When NaScOsH6 (space group F-43m) is calculated with DFT (r2SCAN), the E_form is -0.50 eV/atom.